amorphous mixed oxide of indium, gallium and zinc in the atomic proportions 1:1:4, Zn atom (bonded to 4 O; to 5 O without the defect; 3.80 Å from the defect) at an O vacancy (charge 0; the missing O was bonded to 2 Ga and 1 Zn; nearest metals Ga at 1.4 Å, Ga at 1.6 Å, Zn at 1.7 Å, Ga at 3.1 Å and Ga at 3.5 Å)
functional: r2SCAN
remark: not checked against measurements; a learned potential made the glass; with the core hole its sign may differ
initial-state Zn 1s core-level binding energy shift relative to the Zn average in the defect-free film: -0.11 eV
initial-state ΔBE(Zn 1s) vs. the same atom without the defect: 0.35 eV

low-density amorphous InGaZnO₄ (4.75 g/cm³), Zn atom (bonded to 4 O; 3.83 Å from the defect) at interstitial H (charge -1; as H on metal; nearest metals Ga at 1.6 Å, Zn at 2.4 Å, Ga at 3.3 Å, Zn at 3.4 Å and Zn at 3.5 Å)
functional: r2SCAN
remark: not checked against measurements; a learned potential made the glass; usually not the lowest form at this charge; without the cell's charged background, about 0.2 eV higher per unit of positive charge; with the core hole its sign may differ
initial-state Zn 1s core-level binding energy shift relative to the Zn average in the defect-free film: -0.36 eV
initial-state ΔBE(Zn 1s) vs. the same atom without the defect: 0.01 eV

amorphous mixed oxide of indium, gallium and zinc in the atomic proportions 1:3:2, Zn atom (bonded to 4 O; 3.35 Å from the defect) at interstitial H (charge -1; as a hydroxyl; nearest metals Zn at 2.6 Å, In at 2.6 Å, In at 2.7 Å, Ga at 3.0 Å and Ga at 3.1 Å)
functional: r2SCAN
remark: not checked against measurements; a learned potential made the glass; metals trap two of the electrons, and in HSE06 such forms are almost never as stable as charge +1; without the cell's charged background, about 0.2 eV higher per unit of positive charge; with the core hole its sign may differ
initial-state Zn 1s core-level binding energy shift relative to the Zn average in the defect-free film: -0.59 eV
initial-state ΔBE(Zn 1s) vs. the same atom without the defect: 0.01 eV

amorphous In-Ga-Zn oxide (In:Ga:Zn = 5:1:3), Zn atom (bonded to 4 O; 2.94 Å from the defect) at interstitial H (charge -1; as H on metal; nearest metals Zn at 1.6 Å, Zn at 1.7 Å, Zn at 2.9 Å, In at 2.9 Å and Ga at 3.0 Å)
functional: r2SCAN
remark: not checked against measurements; a learned potential made the glass; usually not the lowest form at this charge; without the cell's charged background, about 0.2 eV higher per unit of positive charge; with the core hole its sign may differ
initial-state Zn 1s core-level binding energy shift relative to the Zn average in the defect-free film: -0.38 eV
initial-state ΔBE(Zn 1s) vs. the same atom without the defect: 0.02 eV

amorphous mixed oxide of indium, gallium and zinc in the atomic proportions 2:1:1, Zn atom (bonded to 4 O; 2.83 Å from the defect) at an O vacancy (charge 0; the missing O was bonded to 1 In, 1 Ga and 2 Zn; nearest metals In at 1.5 Å, Ga at 1.8 Å, Zn at 1.8 Å, Zn at 2.8 Å and Ga at 3.7 Å)
functional: r2SCAN
remark: not checked against measurements; a learned potential made the glass; with the core hole its sign may differ
initial-state Zn 1s core-level binding energy shift relative to the Zn average in the defect-free film: 0.18 eV
initial-state ΔBE(Zn 1s) vs. the same atom without the defect: 0.08 eV

amorphous mixed oxide of indium, gallium and zinc in the atomic proportions 5:1:6, Zn atom (bonded to 3 O; to 4 O without the defect; 1.83 Å from the defect) at an O vacancy (charge 0; the missing O was bonded to 1 In and 3 Zn; nearest metals In at 1.5 Å, Zn at 1.8 Å, Zn at 1.9 Å, Zn at 2.6 Å and Zn at 3.0 Å)
functional: r2SCAN
remark: not checked against measurements; a learned potential made the glass; with the core hole its sign may differ
initial-state Zn 1s core-level binding energy shift relative to the Zn average in the defect-free film: 0.57 eV
initial-state ΔBE(Zn 1s) vs. the same atom without the defect: 0.94 eV

amorphous In-Ga-Zn oxide (In:Ga:Zn = 3:1:2), Zn atom (bonded to 4 O; 3.92 Å from the defect) at an O vacancy holding one H (charge +1; as H on metal; the missing O was bonded to 3 In and 1 Zn; nearest metals Zn at 1.7 Å, In at 2.2 Å, In at 2.5 Å, In at 2.6 Å and In at 3.4 Å)
functional: r2SCAN
remark: not checked against measurements; a learned potential made the glass; includes a lasting rearrangement of the glass; without the cell's charged background, about 0.2 eV higher per unit of positive charge; with the core hole its sign may differ
initial-state Zn 1s core-level binding energy shift relative to the Zn average in the defect-free film: 0.20 eV
initial-state ΔBE(Zn 1s) vs. the same atom without the defect: 0.05 eV

amorphous mixed oxide of indium, gallium and zinc in the atomic proportions 2:1:2, Zn atom (bonded to 4 O; 3.71 Å from the defect) at interstitial H (charge -1; as a hydroxyl; nearest metals Zn at 2.3 Å, Ga at 2.5 Å, Ga at 2.5 Å, Zn at 2.6 Å and Zn at 2.8 Å)
functional: r2SCAN
remark: not checked against measurements; a learned potential made the glass; metals trap two of the electrons, and in HSE06 such forms are almost never as stable as charge +1; without the cell's charged background, about 0.2 eV higher per unit of positive charge; with the core hole its sign may differ
initial-state Zn 1s core-level binding energy shift relative to the Zn average in the defect-free film: -0.10 eV
initial-state ΔBE(Zn 1s) vs. the same atom without the defect: -0.09 eV

indium zinc oxide (amorphous, 1 In per 1 Zn), Zn atom (bonded to 4 O; 2.36 Å from the defect) at interstitial H (charge -1; as a hydroxyl; nearest metals Zn at 2.4 Å, Zn at 2.4 Å, Zn at 2.5 Å, In at 2.7 Å and In at 3.0 Å)
functional: r2SCAN
remark: not checked against measurements; a learned potential made the glass; it may ionize in a larger cell; metals trap two of the electrons, and in HSE06 such forms are almost never as stable as charge +1; without the cell's charged background, about 0.2 eV higher per unit of positive charge; with the core hole its sign may differ
initial-state Zn 1s core-level binding energy shift relative to the Zn average in the defect-free film: -0.22 eV
initial-state ΔBE(Zn 1s) vs. the same atom without the defect: -0.05 eV

gallium zinc oxide (amorphous, 1 Ga per 2 Zn), Zn atom (bonded to 5 O; to 4 O without the defect; 3.21 Å from the defect) at interstitial H (charge -1; as a hydroxyl; nearest metals Ga at 2.3 Å, Ga at 2.5 Å, Ga at 2.6 Å, Zn at 3.1 Å and Zn at 3.1 Å)
functional: r2SCAN
remark: not checked against measurements; a learned potential made the glass; metals trap two of the electrons, and in HSE06 such forms are almost never as stable as charge +1; without the cell's charged background, about 0.2 eV higher per unit of positive charge; with the core hole its sign may differ
initial-state Zn 1s core-level binding energy shift relative to the Zn average in the defect-free film: 0.21 eV
initial-state ΔBE(Zn 1s) vs. the same atom without the defect: -0.08 eV

amorphous mixed oxide of indium, gallium and zinc in the atomic proportions 1:2:1, Zn atom (bonded to 5 O; to 4 O without the defect; 3.90 Å from the defect) at an O vacancy holding one H (charge -1; as H on metal; the missing O was bonded to 1 In, 2 Ga and 1 Zn; nearest metals Zn at 1.8 Å, In at 2.2 Å, Ga at 2.4 Å, Ga at 3.1 Å and Zn at 3.4 Å)
functional: r2SCAN
remark: not checked against measurements; a learned potential made the glass; it may ionize in a larger cell; metals trap two of the electrons, and in HSE06 such forms are almost never as stable as charge +1; without the cell's charged background, about 0.2 eV higher per unit of positive charge; with the core hole its sign may differ
initial-state Zn 1s core-level binding energy shift relative to the Zn average in the defect-free film: 0.00 eV
initial-state ΔBE(Zn 1s) vs. the same atom without the defect: -0.41 eV

amorphous In-Ga-Zn oxide (In:Ga:Zn = 1:3:6), Zn atom (bonded to 4 O; 3.01 Å from the defect) at interstitial H (charge -1; as H on metal; nearest metals Zn at 1.6 Å, Zn at 1.7 Å, Ga at 2.3 Å, Zn at 2.9 Å and Zn at 3.0 Å)
functional: r2SCAN
remark: not checked against measurements; a learned potential made the glass; usually not the lowest form at this charge; without the cell's charged background, about 0.2 eV higher per unit of positive charge; with the core hole its sign may differ
initial-state Zn 1s core-level binding energy shift relative to the Zn average in the defect-free film: -0.29 eV
initial-state ΔBE(Zn 1s) vs. the same atom without the defect: -0.04 eV

indium zinc oxide (amorphous, 1 In per 3 Zn), Zn atom (bonded to 4 O; 3.84 Å from the defect) at an O vacancy (charge 0; the missing O was bonded to 2 In and 2 Zn; nearest metals Zn at 1.6 Å, In at 2.0 Å, Zn at 2.2 Å, In at 2.6 Å and Zn at 2.7 Å)
functional: r2SCAN
remark: not checked against measurements; a learned potential made the glass; it may ionize in a larger cell; with the core hole its sign may differ
initial-state Zn 1s core-level binding energy shift relative to the Zn average in the defect-free film: -0.01 eV
initial-state ΔBE(Zn 1s) vs. the same atom without the defect: -0.04 eV

gallium zinc oxide (amorphous, 1 Ga per 5 Zn), Zn atom (neighbours O at 1.96, 2.02 and 2.15 Å; H at 1.62 Å; nearest metal Zn at 2.81 Å; 1.62 Å from the defect) at interstitial H (charge -1; as H on metal; nearest metals Zn at 1.6 Å, Zn at 1.7 Å, Zn at 2.2 Å, Zn at 2.8 Å and Zn at 3.2 Å)
functional: r2SCAN
remark: not checked against measurements; a learned potential made the glass; usually not the lowest form at this charge; includes a lasting rearrangement of the glass; without the cell's charged background, about 0.2 eV higher per unit of positive charge; with the core hole its sign may differ
initial-state Zn 1s core-level binding energy shift relative to the Zn average in the defect-free film: 0.66 eV
initial-state ΔBE(Zn 1s) vs. the same atom without the defect: 0.50 eV

amorphous mixed oxide of indium, gallium and zinc in the atomic proportions 1:1:2, Zn atom (bonded to 4 O; to 5 O without the defect; 3.49 Å from the defect) at interstitial H (charge +1; as a hydroxyl; nearest metals Zn at 2.2 Å, Zn at 2.5 Å, Zn at 2.5 Å, In at 2.7 Å and Zn at 3.1 Å)
functional: r2SCAN
remark: not checked against measurements; a learned potential made the glass; without the cell's charged background, about 0.2 eV higher per unit of positive charge; with the core hole its sign may differ
initial-state Zn 1s core-level binding energy shift relative to the Zn average in the defect-free film: 0.22 eV
initial-state ΔBE(Zn 1s) vs. the same atom without the defect: 0.05 eV

amorphous mixed oxide of indium, gallium and zinc in the atomic proportions 2:1:3, Zn atom (bonded to 4 O and 1 H; to 4 O without the defect; 1.86 Å from the defect) at interstitial H (charge -1; as H on metal; nearest metals Zn at 1.6 Å, Zn at 1.9 Å, Zn at 2.1 Å, Zn at 2.3 Å and Zn at 3.0 Å)
functional: r2SCAN
remark: not checked against measurements; a learned potential made the glass; usually not the lowest form at this charge; without the cell's charged background, about 0.2 eV higher per unit of positive charge; with the core hole its sign may differ
initial-state Zn 1s core-level binding energy shift relative to the Zn average in the defect-free film: 0.11 eV
initial-state ΔBE(Zn 1s) vs. the same atom without the defect: -0.15 eV

amorphous mixed oxide of indium, gallium and zinc in the atomic proportions 4:2:3, Zn atom (bonded to 4 O; 3.83 Å from the defect) at an O vacancy (charge +2; the missing O was bonded to 1 In, 1 Ga and 1 Zn; nearest metals Zn at 2.2 Å, In at 2.2 Å, Ga at 2.3 Å, Zn at 3.3 Å and In at 3.4 Å)
functional: r2SCAN
remark: not checked against measurements; a learned potential made the glass; without the cell's charged background, about 0.2 eV higher per unit of positive charge; with the core hole its sign may differ
initial-state Zn 1s core-level binding energy shift relative to the Zn average in the defect-free film: -0.54 eV
initial-state ΔBE(Zn 1s) vs. the same atom without the defect: -0.67 eV